The band of the rock of CH3 bonded to C (mixed with the rock of CH2 bonded to C and N; the 4th highest in wavenumber of 7 such; 3 modes per cell) at the reacting site after the step O-H* + Hf(NEt2)4 → O-Hf(NEt2)3* + HNEt2 on α-cristobalite SiO2(101) with 4.9 single silanols per nm² (1.6 nm² cell) was studied in PBEsol (remark: not checked against measurements; the product may have lower forms), where its IR intensity per cell with the field normal to the surface equals 1.3 km/mol.

Within r2SCAN+rVV10, the band of the antisymmetric C-H stretch of CH3 bonded to Si (6 modes per cell) at the reacting site after the step O-H* + SiMe3(NMe2) → O-SiMe3* + HNMe2 on amorphous InGaZnO4 with 6.9 OH per nm² (1.2 nm² cell) (remark: not checked against measurements; one small patch, and a learned potential made the glass; the product may have lower forms) is found to have an IR intensity per cell with the field normal to the surface of 12 km/mol.

The band of the Si-N stretch of NH2 bonded to Si (2 modes per cell) at the reacting site before the step N-H* + SiH3(NiPr2) → N-SiH3* + HNiPr2 on NH2/NH-terminated β-Si3N4(0001) (6.0 NH2 nm⁻², 6.0 NH nm⁻²) (1.5 nm² cell) was studied in r2SCAN+rVV10 (remark: not checked against measurements), where its IR intensity per cell with the field normal to the surface equals 42 km/mol.

The band of the symmetric Ru-Si stretch of SiH bonded to three Ru (one mode per cell) at the reacting site before the step SiH2* → SiH* + H* (earlier: SiH4 dissociates at its bond to H, then the fragment gives H to the face) on clean Ru(0001) (1.0 nm² cell) was studied in PBEsol (remark: not checked against measurements; one H had left the Si atom beforehand, which the equation doesn't show), where its IR intensity per cell with the field normal to the surface equals 2.8 km/mol.

Within rev-vdW-DF2, the band of the rock of SiH2 bonded to two Ge (one mode per cell) at the reacting site before the step SiH2* → SiH* + H* (bridging neighbouring atoms of two dimers in one row (Ge and Ge)) on Si(001)-2×1 without spectator adsorbates (2.4 nm² cell) (remark: not checked against measurements) is found to have an IR intensity per cell with the field normal to the surface of 0.5 km/mol.

Within PBEsol, the band of the antisymmetric Ru-C stretch of CH2 bonded to C and Ru (2 modes per cell) at the reacting site after the step Ru(dmbd)(CO)3 → Ru(dmbd)(CO)2* + CO* (dmbd = 2,3-dimethylbutadiene) on clean Mo(110) (1.1 nm² cell) (remark: not checked against measurements; the product may have lower forms) is found to have an IR intensity per cell with the field normal to the surface of 0.4 km/mol.

The band of the symmetric Zr-O stretch of OH bonded to Hf and two Zr (one mode per cell) at the reacting site after the step O-H* + HfCl4 → O-HfCl3* + HCl on OH-terminated monoclinic ZrO2(001) (7.5 bridging OH nm⁻²) (1.1 nm² cell) was studied in PBEsol (remark: not checked against measurements; the product may have lower forms; less sure, as it couples to atoms that were held; rough, from few k-points), where its absolute IR intensity A per cell (E ∥ surface, both directions summed) equals 13 km/mol.

The band of the Hf-F stretch of F bonded to Hf and W (mixed with the antisymmetric W-F stretch of F bonded to Hf and W; skeletal bend at W bonded to five F and two O; the lower in wavenumber of 2 such; one mode per cell) at the reacting site after the step O-H* + WF6 → O-WF5* + HF on hydroxylated monoclinic HfO2(-111), with 2.3 terminal OH and 2.3 bridging OH per nm² (1.3 nm² cell) was studied in rev-vdW-DF2 (remark: not checked against measurements; other bonds also changed, which the equation doesn't show; the product may have lower forms), where its IR intensity per cell with the field normal to the surface equals 0.4 km/mol.